Cu in Fm-3m was studied in RPBE (remark: doubtful: it includes the strain energy of another functional's geometry), where its total energy with respect to the body-centered cubic phase equals -36.75 meV/atom. hcp potassium in P63/mmc was studied in DFT (LDA) (remark: doubtful: it includes the strain energy of another functional's geometry), where its total energy with respect to the body-centered cubic phase equals -7.21 meV/atom. Within PET-OMat-S (machine-learned potential), omega-phase titanium is found to have a total energy with respect to the body-centered cubic phase of -106.0 meV/atom. Within LDA (VWN), fcc indium (remark: doubtful: it includes the strain energy of another functional's geometry) is found to have a total energy with respect to the body-centered cubic phase of -17.29 meV/atom. hexagonal close-packed molybdenum was studied in WC (remark: doubtful: it includes the strain energy of another functional's geometry), where its total energy with respect to the body-centered cubic phase equals 442.7 meV/atom.